Computed values

| Compound | Space group | Functional | Remark | Result | expt. |
|---|---|---|---|---|---|
| ZnK4P2 | R-3m | r2SCAN+rVV10 | - | shortest Zn–P bond length 2.19 Å; shortest K–P bond length 3.22 Å | - |
| V2Sr2BaO8 | R-3m | r2SCAN shifted to the HSE06 gap | - | absorption threshold for vertical transitions at α = 1 μm⁻¹ 5.47 eV; theoretical onset energy in excess of the band gap Eg 0.15 eV; absorption threshold for vertical transitions at α = 10 μm⁻¹ 5.51 eV; absorption coefficient at 589 nm from direct transitions 0.00 per μm; theoretical maximum power conversion efficiency of a 0.5 μm thick solar cell from direct absorption 0.0 % | - |
| Mg5Rh2 | Ibam | DFT (r2SCAN) | - | absorption cross section per unit volume of a small sphere in water from 400 to 700 nm 21 μm²/μm³; absorption cross section per unit volume of a small sphere in water from 700 to 1350 nm 4.2 μm²/μm³ | - |
| AlScCa2S5 | Cmc2_1 | DFT (r2SCAN) | - | elastic stiffness C11 133 GPa; elastic stiffness C12 31.0 GPa; elastic stiffness C13 22.1 GPa; elastic stiffness C22 87.2 GPa; elastic stiffness C23 44.7 GPa; elastic stiffness C33 60.5 GPa | - |
| Rb2PaOs3O12 | C2 | hybrid DFT (HSE06) | - | theoretical Eg^dir 0.66 eV | - |
| RhGaCoO4 | P4_122 | r2SCAN+U | - | elastic stiffness C11 305 GPa; elastic stiffness C12 129 GPa; elastic stiffness C13 162 GPa; elastic stiffness C33 267 GPa; elastic stiffness C44 87.9 GPa; elastic stiffness C66 53.8 GPa | - |
| Sr2Pd3Ge | R-3m | DFT (r2SCAN) | - | real permittivity ε′ at 633 nm -5.8; optical dielectric constant (imaginary part, 633 nm) 14 | - |
| Zr4Hf2Sc5 | C2/m | DFT (r2SCAN) | - | interband contribution to ε2 at 0.5 eV 58; interband contribution to ε2 at 0.75 eV 38; interband contribution to ε2 at 1 eV 33; interband contribution to ε2 at 1.25 eV 27; interband contribution to ε2 at 1.5 eV 22; interband contribution to ε2 at 2 eV 21 | - |
| WSn2O5 | P2_1/c | r2SCAN+rVV10 shifted to the HSE06 gap | - | absorption threshold for vertical transitions at α = 1 μm⁻¹ 2.95 eV; theoretical onset energy in excess of the band gap Eg 0.09 eV; absorption threshold for vertical transitions at α = 10 μm⁻¹ 3.25 eV; absorption coefficient at 589 nm from direct transitions 0.00 per μm; theoretical maximum power conversion efficiency of a 0.5 μm thick solar cell from direct absorption 5.1 % | - |
| TiNb5Sn2 | P-4m2 | DFT (r2SCAN) | - | mean Bader atomic volume of titanium 11.9 Å3; mean Bader atomic volume of niobium 18.0 Å3; mean Bader atomic volume of tin 23.2 Å3 | - |
| Y2Mg3Cu | P63/mmc | DFT (r2SCAN) | - | absorption cross section per unit volume of a small sphere in water from 400 to 700 nm 25 μm²/μm³; absorption cross section per unit volume of a small sphere in water from 700 to 1350 nm 5.2 μm²/μm³ | - |
| V3SbO9 | Cc | DFT (r2SCAN) | - | elastic stiffness C11 34.7 GPa; elastic stiffness C12 6.4 GPa; elastic stiffness C13 1.7 GPa; elastic stiffness C22 51.0 GPa; elastic stiffness C23 3.7 GPa; elastic stiffness C33 11.2 GPa | - |
| PdNbP | Pnma | DFT (r2SCAN) | - | interband contribution to ε2 at 3 eV 15; interband contribution to ε2 at 5 eV 9.6 | - |
| Mg6ZnGa5 | Cmmm | DFT (r2SCAN) | - | occupation n_3d per Zn atom 10; occupied Zn 3d band centre relative to EF -7.63 eV; occupation n_4s per Ga atom 1.5; occupied Ga 4s band centre relative to EF -6.08 eV; occupation n_4p per Ga atom 2.9; occupied Ga 4p band centre relative to EF -3.05 eV | - |
| alpha-Be17Ti2 | - | DFT (r2SCAN) | metallic, and in good metals electrons carry most of the heat | K/μ 0.83; speed of sound (longitudinal) 11.7 km s⁻¹; transverse sound velocity 7.96 km s⁻¹; vm 8.68 km s⁻¹; Debye temperature 1254 K; theoretical minimum κL 3.6 W m-1 K-1 | - |
| rock-salt EuSe | - | r2SCAN+rVV10 | - | net magnetization 3.50 μB per atom | saturation moment per atom = 3.38 μB |